{"formula": "trigonal CHfSbZr(11-20) surface", "sg": "P-3m1", "case": "8.5-Å-thick slab", "xc": "r²SCAN+SOC", "density of states within about 0.2 eV of the Fermi level [states/eV per atom]": 0.381}
{"formula": "monoclinic C8Si5Ta3", "sg": "Pm", "case": "Sb(Si) (site 4 of 5), 1-in-10 replacement", "xc": "PET-OMAD-S (machine-learned potential)", "substitution energy [eV]": 2.92}